Calculated properties

Si DB with Si_2O backbonding near the Al2O3/Si(001) interface, 0.6 Å into the Si from interface 2, the lower (001) face of Si against Al2O3, total charge 0, reaction: Si• + HCl → Si-Cl + H / r2SCAN+rVV10 (remark: one path at one site in one model; the released atom ends up bonded, not free; an end point may not be fully relaxed; the path dips below its start; the path dips below its end; not checked against measurements) / reaction energy, ΔE -1.18 eV
SiO2/Si(001) interface, Si dangling bond (backed by three Si, a centre of the Pb family) near the interface, 0.9 Å into the Si from interface 1, total charge 0, reaction: Si-F + H2O → Si-OH + HF / HSE06 hybrid DFT (remark: one path at one site in one model; the reactants have a lower arrangement; the products have a lower arrangement; not checked against measurements) / reaction energy, ΔE 0.02 eV
Si3≡Si• dangling bond near the HfSiO4/Si(001) interface, 0.5 Å into the Si from interface 2, the lower (001) face of Si against HfSiO4, total charge 0, reaction: Si• + H2O → Si-OH + H / r2SCAN+rVV10 (remark: one path at one site in one model; the released atom ends up bonded, not free; an end point may not be fully relaxed; the path dips below its start; the path dips below its end; not checked against measurements) / reaction energy, ΔE -0.22 eV
O vacancy near the interface of amorphous SiO2 on rutile SnO2(101), 1.9 Å into the rutile SnO2 from interface 1, total charge +1, reaction: H in the O vacancy → the vacancy + H on a nearby anion / r2SCAN meta-GGA (remark: one path at one site in one model; not checked against measurements) / reaction energy, ΔE -0.24 eV